Simulation summary

## Rb<sub>2</sub>Li<sub>2</sub>HfSe<sub>4</sub> (C222, No. 21)
r2SCAN results
energy above competing phases: 17 meV/atom

## AgOsO<sub>2</sub>Cl<sub>2</sub> (Amm2, No. 38)
r2SCAN results
energy above competing phases: 37 meV/atom

## CaBeB<sub>2</sub>O<sub>5</sub> (P2<sub>1</sub>/c, No. 14)
r2SCAN results
energy above competing phases: -2 meV/atom

## K<sub>3</sub>BN<sub>2</sub> (P4<sub>2</sub>/mnm, No. 136)
r2SCAN+rVV10 results
energy above competing phases: 43 meV/atom

## NaCa2SiN3 (C2/m)
r2SCAN results
energy above competing phases: 4 meV/atom

## Li<sub>2</sub>BaGeO<sub>4</sub> (I-42m, No. 121)
r2SCAN results
energy above competing phases: 28 meV/atom

## lithium borocarbide (P6<sub>3</sub>/mmc, No. 194)
r2SCAN+rVV10 results
energy above competing phases: -91 meV/atom

## In<sub>3</sub>Se<sub>2</sub>Cl<sub>5</sub> (R3, No. 146)
r2SCAN+rVV10 results
energy above competing phases: 22 meV/atom
cohesive energy: 3.18 eV/atom

## YPtP (P-6m2, No. 187)
r2SCAN results
energy above competing phases: -70 meV/atom
states at Fermi level: 0.36 per eV per atom

## SrCaRh4 (F-43m)
r2SCAN results
energy above competing phases: 18 meV/atom

## CsSiPTe (C2, No. 5)
r2SCAN+rVV10 results
energy above competing phases: 121 meV/atom

## In(NO<sub>2</sub>)Cl<sub>2</sub> (Cmcm, No. 63)
rev-vdW-DF2 results
energy above competing phases: 104 meV/atom